r2SCAN-L run on hexagonal SrPtAs (P-6m2, #187) (remark: doubtful: it includes the strain energy of another functional's geometry) finished: energy of formation = -1.1 eV/atom
MACE-MPA-0 (machine-learned potential) run on Cs2AgAuBr2Cl4 (Fmmm) finished: energy of formation = -1.2 eV/atom
r²SCAN run on tetragonal ZrFe4Si2 (P4_2/mnm, #136) (remark: doubtful) finished: energy of formation = -0.4 eV/atom
PBEsol run on tetragonal NiCu4 (I4/m, #87) finished: energy of formation = 0.0 eV/atom
optB88-vdW run on orthorhombic CsRbAu2O2 (Immm, #71) finished: energy of formation = -1.1 eV/atom
PBEsol run on orthorhombic Cu2SiS3 (Cmc2_1, #36) finished: energy of formation = -0.5 eV/atom
rVV10 run on orthorhombic VOF3 (Cmc2_1, #36), sheet, 1 layer finished: energy of formation = -2.7 eV/atom
HSE06 run on tetragonal AgZn4 (I4/m, #87) (remark: doubtful: it includes the strain energy of another functional's geometry) finished: energy of formation = 0.0 eV/atom